Computed values

Crystal  Space group  Theory  Electron effective mass m* [m₀]
Mg2BeP2 (magnesium beryllium phosphide)  P3m1, #156  GLLB-SC  0.81